{"compound": "vacancy-mediated diffusion of substitutional Pd paired with a vacancy on the Ni sublattice along the Σ3 (111)[1-10] symmetric tilt boundary of CsCl-type NiAl", "method": "DFT-PBEsol", "remark": "not checked against measurements", "defect segregation energy with respect to bulk NiAl (negative = bound) [eV]": -0.41}
{"compound": "initially bare bixbyite Y2O3(111) after replacing 0.5 O per nm² with S", "system": "surface unit cell of 1.94 nm²", "method": "r2SCAN+rVV10", "remark": "from a provisional projection", "mean ICOHP per S-Y bond, added S with 3 Y neighbors [eV]": -3.50, "mean S-Y bond order (ICOBI) for added S bonded to 3 Y": 0.64}
{"compound": "decomposition of CH3CH(CH3)OH* into CH3CH(CH3)O* and H* over Rh(111) with MeCp preadsorbed at 1.9 × 10¹⁴ cm⁻²", "system": "1.57 nm² surface supercell", "method": "harmonic transition-state theory on rev-vdW-DF2", "remark": "this method missed its lab check on clean surfaces' barriers; may be too fast, as any rise to the separated fragments isn't counted", "log10(kf/s⁻¹) at 200 °C": 8.0, "log10(kf/s⁻¹) at 300 °C": 8.8, "log10(kf/s⁻¹) at 400 °C": 9.3}
{"compound": "amorphous multicomponent oxide with In, Ga and Zn cations in a mole ratio of 5:1:6", "system": "O atom (neighbours Zn at 1.90 Å (which has 3 O), Zn at 1.91 Å (3 O), Zn at 1.98 Å (5 O), In at 2.23 Å (5 O); 3.08 Å from the defect) at an O vacancy (charge +2; the missing O was bonded to 4 Zn; nearest metals Zn at 2.5 Å, Zn at 2.6 Å, Zn at 2.6 Å, Zn at 2.9 Å and Zn at 3.0 Å)", "method": "DFT-r2SCAN", "remark": "such values missed their lab check; a learned potential made the glass; the sign means little, as η is near 1", "¹⁷O quadrupolar coupling constant C_Q [MHz]": 1.78, "quadrupolar asymmetry": 0.86}
{"compound": "bixbyite diindium trioxide", "system": "Ti dopant on an In site complexed with a Mg dopant on an In site (TiIn–MgIn), charge +1, spin 1/2, on the In site with 6 O at a mean 2.18 Å and the In site with 6 O at a mean 2.19 Å, about C1 symmetry, nucleus: In with 6 O at 2.15 to 2.32 Å, 3.65 Å from the atom with the most spin", "method": "PBEsol on HSE06 geometries", "remark": "a lower, rearranged state exists", "¹¹⁵In nuclear quadrupole coupling constant [MHz]": 172, "net spin within the atom's Voronoi cell [electrons]": -0.002}
{"compound": "gas-phase proton-transfer reaction Al(CH3)2(OH) + H2O → Al(CH3)(OH)2 + CH4", "method": "r2SCAN-D4//ωB97X-D3(BJ)", "remark": "the same calculation in ωB97M-V missed its lab check on activation energies", "H(TS) − H(separated reactants) at 298 K on the singlet (S = 0) surface [kJ/mol]": -28.6}
{"compound": "Ge(001)-(2×1):H", "system": "reaction GeCl2(g) + H* → GeHCl2* (insertion in a surface bond) at a surface Sn atom next to Ge, surface cell area 2.56 nm²", "method": "r2SCAN+rVV10", "zero-point vibrational contribution to the activation energy out of the adsorbed precursor state [eV]": -0.02, "zero-point vibrational contribution to the energy of the activated complex, relative to the separated reactants [eV]": 0.01, "change in the pre-reaction adsorption energy on including ZPE [eV]": 0.03, "ΔZPE of reaction (separated reactants → product) [eV]": 0.07}
{"compound": "amorphous In-Ga-Zn oxide (In:Ga:Zn = 1:1:4)", "system": "Zn atom (bonded to 4 O; 3.17 Å from the defect) at interstitial H (charge -1; as H on metal; nearest metals Zn at 1.9 Å, In at 1.9 Å, Zn at 2.2 Å, Zn at 2.5 Å and Zn at 3.2 Å)", "method": "DFT-r2SCAN", "remark": "not checked against measurements; a learned potential made the glass; usually not the lowest form at this charge; includes a lasting rearrangement of the glass; without the cell's charged background, about 0.2 eV higher per unit of positive charge; with the core hole its sign may differ", "initial-state ΔBE(Zn 1s) vs. the Zn mean in the defect-free film [eV]": 0.07, "defect-induced initial-state shift in the Zn 1s binding energy of the same atom [eV]": -0.09}
{"compound": "solid Pb(C9H16NS2)2 (C9H16NS2 has SMILES CCN(C(=S)[S-])C1CCCCC1)", "system": "molecular crystal, space group P-1, 2 formula units per primitive cell", "method": "PBE0-D4//rev-vdW-DF2", "remark": "the same calculation in rev-vdW-DF2 missed its lab check on differences between like compounds", "static-lattice sublimation energy [kJ/mol]": 181.9, "molar sublimation enthalpy Δ_subH_m(298 K) [kJ/mol]": 179.6, "van der Waals (D4) contribution to the static-lattice sublimation energy [kJ/mol]": 184.2}
{"compound": "Ta2N", "space_group": "P-31m", "system": "Cr migration by the vacancy mechanism, on Ta's site, paired with a vacancy of Ta", "method": "PBEsol on r2SCAN geometries", "Cr magnetic moment at the saddle point [μB]": 0}
{"compound": "carborundum", "space_group": "#186", "system": "Al_Si at the Si core of the vacancy-type Frank partial dislocation, 4H polytype, b = 1/4[0001], u = ⟨11-20⟩, stacking-fault plane (0001), lowest-energy core model found, linear defect density 1 per 12.3 Å", "method": "dielectric-dependent r2SCAN hybrid on r2SCAN geometries", "remark": "the same calculation in r2SCAN missed its lab check in Si; the clean core has a lower form, which was corrected for", "Eb to the dislocation (Eb > 0 attractive), EF at midgap, q_core = 0, q_bulk = -1 [eV]": 0.73}
{"compound": "an O dangling bond (backed by one Al and one H) with added H near the interface of amorphous Al2O3 on monolayer WSe2", "system": "0.8 Å into the amorphous Al2O3 from interface 2", "method": "r2SCAN+rVV10", "remark": "one site in one model; this method missed its lab check", "O-H bond length, charge state 0 [angstrom]": 0.973, "harmonic O-H stretch wavenumber, charge state 0 [cm-1]": 3524, "anharmonic O–H stretch-mode frequency at charge state 0 [cm-1]": 3271, "harmonic O-D bond-stretching wavenumber, charge state q = 0 [cm-1]": 2566, "anharmonic O-D LVM wavenumber, q = 0 [cm-1]": 2432}
{"compound": "ditantalum carbide", "space_group": "#164", "system": "Zn dopant on a C site (ZnC)", "method": "RPBE on r2SCAN geometries", "remark": "not checked against measurements", "heat of solution of zinc (references: bulk Zn, diamond-phase carbon) [eV]": 6.12}
{"compound": "amorphous In-Ga-Zn oxide (In:Ga:Zn = 1:2:1)", "system": "O atom (bonded to 2 Ga and 1 Zn; 3.11 Å from the defect) at an O vacancy with one H 3.5 Å away (charge -1; as H on metal; the missing O was bonded to 1 In and 2 Ga; the metals nearest to the vacant site are In at 1.5 Å, Ga at 1.7 Å, In at 2.6 Å, Ga at 2.9 Å and Ga at 3.2 Å)", "method": "HSE06 on r2SCAN geometries", "remark": "such values missed their lab check; a learned potential made the glass; metals trap two of the electrons, and in HSE06 such forms are almost never as stable as charge +1", "¹⁷O quadrupolar coupling constant C_Q [MHz]": 4.29}
{"compound": "bare Co(0001) surface", "system": "surface Co atom (bonded to H and 9 Co; level with the adsorbate-free surface's top heavy atom; one of 2 alike) beside the adsorbed product of the step NH3 → NH2* + H* (NH3 dissociates at a bond to H), surface coverage 1.19 nm⁻²", "method": "PBEsol ΔSCF on r2SCAN+rVV10 geometries", "remark": "the product may have lower forms; about the mean of a spin-split line", "binding energy offset of the cobalt 2p3/2 photoemission peak from the substrate's own peak [eV]": -0.17}
{"compound": "otherwise H-covered Ge(110)", "system": "reaction F* + H* → HF(g) (recombinative desorption) at two top atoms that face each other across a trough (Ge-F and Ge-H), 1.36 nm² cell", "method": "rev-vdW-DF2//r2SCAN+rVV10", "remark": "not checked against measurements", "reaction energy with products at infinite separation [eV]": 1.85, "energy change of reaction up to the adsorbed products [eV]": 1.64, "energy of desorption of the gaseous product [eV]": 0.22}
{"compound": "short-circuited Ru(0001)/Hf0.5Zr0.5O2(111)/Ru(0001) capacitor with a polar Pca2_1 film", "system": "6 cation planes thick, ordered alloy, hcp Ru strained to fit the film, abrupt single-domain model, polarization counted from cubic fluorite, with In in place of all the outermost cations and 1/2 O removed for each outermost cation at its top interface, polarized away from the top interface, at the interface that the polarization points toward", "method": "r2SCAN+rVV10", "remark": "not checked against measurements", "out-of-plane separation Δz between the film's outermost cations and the electrode's terminating plane [angstrom]": 2.84, "out-of-plane buckling of the electrode's atomic layer adjacent to the film [angstrom]": 0.16, "area-normalized Bader charge of the adjacent half-electrode [e/nm²]": -0.53, "average Bader charge per O atom in the film's outermost O layer [e]": -1.27, "max. height of film O above the film's terminating cation layer [angstrom]": 0.82}
{"compound": "NH3(ads) → NH2(ads) + H(ads) on Ru(0001) at a CH2CHCH2 precoverage of 2.9 nm⁻²", "system": "1.02 nm² surface supercell", "method": "rev-vdW-DF2", "remark": "this method missed its lab check on clean surfaces' barriers; any barrier to entering the layer is left out", "transition-state level on the energy profile, with the gas-phase reactant as zero [eV]": 0.29}
{"compound": "wurtzite GaN", "space_group": "P63mc", "system": "As on N's site next to Mg on Ga's site, in its lowest form at each charge", "method": "DFT-HSE06", "remark": "the pair may not be bound; not checked against measurements", "Fermi level above EV at which the stable charge state changes between 0 and -1, for a hydrostatic volume change of -1.5% [eV]": 1.337, "Fermi level above EV at which the stable charge state changes between 0 and -1, for a hydrostatic volume change of +1.5% [eV]": 1.309, "defect level E(0/-1) − Ev, (001) biaxial strain of -2% [eV]": 1.098, "defect level E(0/-1) − Ev, (001) biaxial strain of +2% [eV]": 1.363, "(0/-1) charge transition level above the VBM at -1% strain under uniaxial stress along [100] [eV]": 1.251, "(0/-1) charge transition level above the VBM at +1% strain under uniaxial stress along [100] [eV]": 1.319}
{"compound": "monoclinic ZrO2", "space_group": "P21/c", "system": "Al on Zr's site next to C on O's site, charge 0, spin 1/2, on the O site with 3 Zr at a mean 2.09 Å, about C1 symmetry, nucleus: O with 1 C at 1.45 Å and 3 Zr at 2.15 to 2.29 Å, 1.45 Å from the atom with the most spin", "method": "r2SCAN on HSE06 geometries", "remark": "this charge is never the stable one", "¹⁷O nuclear quadrupole coupling e²Qq/h [MHz]": -6.34, "net spin within the atom's Voronoi cell [electrons]": 0.085}
{"compound": "gaseous Mo(NHSi(NH2)3)(N(CH3)2)3", "method": "r2SCAN-D4//ωB97X-D3(BJ)", "remark": "a ground state's spin is unsure", "triplet energy relative to the singlet state [kJ/mol]": -3.1}
{"compound": "TiN(111), with a full layer of NH in the places of the next N", "system": "surface Ti atom (bonded to 5 N, and to O of the adsorbate; 1.1 Å below the adsorbate-free surface's top heavy atom; one of 3 alike) beside reacted CO2 (turned into CHNO2 (with NH from the slab, on Ti)), coverage 1.08 per nm²", "method": "PBEsol ΔSCF on r2SCAN+rVV10 geometries", "remark": "its lab check passed, but had no case like this; an idealized termination; other products may be lower", "binding energy offset of the titanium 2p3/2 photoemission peak from the substrate's own peak [eV]": 0.07}
{"compound": "hydroxylated α-Al2O3(0001), with 15.3 bridging OH per nm²", "system": "band of the O-H stretch of weakly hydrogen-bonded OH bonded to two Al (2 modes per cell) at the reacting site before the step O-H* + O-HfCl3* → (O)2HfCl2* + HCl (earlier: HfCl4 binds at O-H and loses Cl as HCl), 1.4 nm² cell", "method": "r2SCAN+rVV10", "remark": "such values missed their lab check in r2SCAN+rVV10", "intensity-weighted band centre (harmonic) [cm-1]": 3732, "vibrational wavenumber in the harmonic approximation with hydrogen exchanged for deuterium [cm-1]": 2717}
{"compound": "polar orthorhombic (Pca21) ZrO2 with Sn on 6.25% of the cation sites", "system": "(001) film at 0% biaxial strain, one quasi-random Zr30Sn2O64 cell, single domain, axis 1 the long one and 3 along the polarization as counted from fluorite", "method": "r2SCAN+rVV10", "remark": "not checked against measurements", "e33 [C m⁻²]": -2.06, "e31 [C m⁻²]": -2.45, "e32 [C m⁻²]": -2.18, "e15 [C m⁻²]": -0.36, "e24 [C m⁻²]": 0.61}